DFT results

Calculations on a parallel bilayer of CdI2-type ZnBr2 on SnSe2 in AbC BcA stacking (site order bottom to top, uppercase = anion, coherently strained layers) with LDA (remark: not checked against measurements) yield an E − E(AbC AbC) of 11.29 meV per unit cell, an interlayer spacing d (between the facing atomic planes) of 3.120 Å, a ΔV (top vacuum − bottom vacuum) of 118.0 mV, an interlayer shear mode frequency in the rigid-layer approximation of 12.6 cm⁻¹ and an out-of-plane rigid-layer mode frequency of 26.9 cm⁻¹.

Calculations on an extra Y atom in OSG (SiCOH) with a methyl group on every Si (charge q = +1, average of all cells) with DD-PBE0 on r2SCAN geometries (remark: not checked against measurements; the glass is a bond-switching model; a saddle is unconfirmed; a lower path may be missing) yield an activation barrier for moving 10 Å from the ground-state site of 4.67 eV.

With RPBE//rev-vdW-DF2, we obtain for the reaction Si2Cl6* → SiCl2SiCl3* + Cl* on Si-terminated TaSi2(10-12) precovered with 6.5 Br per nm² (1.53 nm² cell) (remark: the barrier may be too high, as the path starts above the reactants' lowest state; the layer rearranges into a higher form than its reference, and a lower one may exist; DFT didn't follow the whole path) a TS energy vs. gas-phase reactant of 3.74 eV and an E_TS(covered) − E_TS(clean), both relative to the gas phase of 2.59 eV.

With r2SCAN on r2SCAN+rVV10 geometries, we obtain for the reaction Al-O + NH3 → Al-NH2 + H-O of one molecule with one Al-O bond in Al3O3N glass (one typical 1.77 Å Al–O bond, bonded neighbours: 3 O and 1 N for the target Al, 3 Al for the outgoing O, whose back-bonds lie at 112° and 114° to the bond) (remark: the same calculation in r2SCAN+rVV10 missed its lab check on reaction energies; a learned potential made the glass; other bonds change too; the search is unsure in glasses with a metal; the attacked bond doesn't fully break) an energy of reaction from the separated gas molecule and glass, negative when energetically favored of 2.46 eV.

Calculations on a shorted capacitor of polar (Pca21) ZrO2 (111) between Ru(0001) electrodes (8 cation planes thick, hcp Ru strained to fit the film, abrupt single-domain model, polarization counted from cubic fluorite) with LDA on r2SCAN+rVV10 geometries (remark: the same calculation in HSE06 missed its lab check) yield a Schottky barrier for electrons Φ_Bn (P away from the contact) of 1.34 eV, an electron Schottky barrier height with polarization pointing toward the interface of 1.56 eV, a Φ_p (P pointing away from the interface) of 2.44 eV and a Schottky barrier for holes Φ_Bp (P toward the contact) of 2.21 eV.

With HSE06, we obtain for the N_O–Al_Y pair in cubic Y2O3 [Ia-3] (charge 0, spin 1/2, on the Y site with 6 O at a mean 2.28 Å, about C1 symmetry, nucleus: Y with 5 O at 2.23 to 2.34 Å and 1 N at 2.46 Å, 2.46 Å from the atom with the most spin) (remark: the isotropic part lacks core polarization) a smallest-magnitude principal component of A(⁸⁹Y) of 5.55 MHz, an intermediate-magnitude principal value of the ⁸⁹Y hyperfine tensor of 6.16 MHz and a largest-magnitude principal value of the ⁸⁹Y hyperfine tensor of 6.55 MHz.

With r2SCAN, we obtain for cleavage on the (001) plane of PdSi [Pnma] (MnP-type structure, axes b < a < c, cut between atomic planes 0.89 Å apart, with Si outermost on both sides) (remark: not checked against measurements) a work of cleavage into two relaxed (1×1) surfaces of 3.40 J m-2, an unrelaxed work of separation (both surfaces combined) of 3.62 J m-2, a critical cleavage stress σ_c for rigid separation of 24.1 GPa, a crack opening at the maximum of the traction–separation curve of 0.55 Å and an unrelaxed cleavage energy per broken bond of 0.54 eV.

With LAK on r2SCAN geometries, we obtain for a Zn atom (bonded to 4 O; 3.46 Å from the defect) at interstitial H (charge +1; as a hydroxyl; nearest metals In at 2.5 Å, In at 2.6 Å, In at 2.8 Å, In at 2.9 Å and Ga at 3.1 Å) in amorphous 2:3:1 indium-gallium-zinc oxide (remark: such values missed their lab check; a learned potential made the glass) a ⁶⁷Zn quadrupolar coupling constant C_Q of -33.1 MHz.

With B3LYP-D4/C-PCM, we obtain for the second transition state in the aqueous cleavage of the Si-O bond of Si(C2H5)(CH3)2-OSiH3 (a cluster model of a silylated oxide or low-k film) by OH⁻ (3 further explicit waters, etchant at 1 mol/L, associative path; at this point: Si-O breaks) a distance between the central Si and the leaving O of 2.260 Å and an imaginary frequency (absolute value) of 103 cm⁻¹.

Calculations on the reaction Fe(hfac)2* → Fe(hfac)2(g) at the added Fe atom (originally bonded to 4 Fe) on Fe(110) with one atom added on the surface (in-plane supercell area: 1.44 nm2) with RPBE//r2SCAN+rVV10 (remark: not checked against measurements; crowded by its periodic images) yield an energy cost of releasing the etch product from the surface into the gas phase of 0.58 eV.

With PBEsol on r2SCAN+rVV10 geometries, we obtain for anatase TiO2 with 2 Zn for Ti and 4 Sb for Ti in 12 formula units (lowest arrangement found, stress-free, space group Cc, the ideal anatase cell's axes a ≤ b) (remark: not checked against measurements) a mean Z*_aa(Zn) of 2.74 e, a ⟨Z*_bb⟩ of Zn of 2.74 e, a ⟨Z*_cc⟩ of Zn of 2.54 e, a mean Z*_aa(Ti) of 5.20 e, a ⟨Z*_bb⟩ of Ti of 5.54 e and a ⟨Z*_cc⟩ of Ti of 5.12 e.

With r2SCAN+rVV10, we obtain for the reaction Ni(CO)4 → Ni(CO)3* + CO* (dissociative adsorption) on Ta(110) surface, no adsorbates or surface termination groups (1.23 nm² simulation cell) a Bader atomic charge Q(Ta) of the reacting atom in the transition-state structure of 0.88 e, a Bader atomic charge Q(Ni) of the reacting atom in the transition-state structure of 0.35 e and a Bader atomic charge Q(C) of the reacting atom in the transition-state structure of -0.36 e.